Simulation summary

| Formula | Case | Theory | Magnetic moment per atom [μB per atom] |
|---|---|---|---|
| ZnIr4Fe | (110) surface slab, about 8 Å thick, with Mn for the outermost Fe | HSE06 | 0.50 |